First-principles data

crystal  system  theory  result
hydroxylated monoclinic HfO₂(1̄11) surface with terminal and bridging OH densities of 2.3 and 2.3 nm⁻², respectively  reaction O-W(NtBu)2(NMe2)* + H2O → O-W(NtBu)2(OH)* + HNMe2 (co-reactant's ligand exchange; following O-H* + W(NtBu)2(NMe2)2 → O-W(NtBu)2(NMe2)* + HNMe2; the grafted W is bonded to two O of the surface), 1.31 nm² surface cell  r2SCAN+rVV10  TS distance between the H and N atoms that become bonded 2.03 Å; TS distance between the W and O atoms that become bonded 2.39 Å; TS bond length of the O–H bond that is cleaved 0.98 Å; TS bond length of the Hf–N bond that is cleaved 4.17 Å; TS bond length of the W–N bond that is cleaved 2.05 Å; lower bound on ν_imag at the transition state 208 cm^-1
GaN(101̄0) with NH₂ on every surface Ga and H on every surface N, one per atom  reaction N-H* + Ga(NMe2)3 → N-Ga(NMe2)2* + HNMe2 (first ligand exchange), 0.99 nm² surface cell  r2SCAN+rVV10  TS distance between the H and N atoms that become bonded 1.33 Å; TS distance between the Ga and N atoms that become bonded 1.97 Å; TS bond length of the N–H bond that is cleaved 1.35 Å; TS bond length of the Ga–N bond that is cleaved 1.98 Å; lower bound on ν_imag at the transition state 1196 cm^-1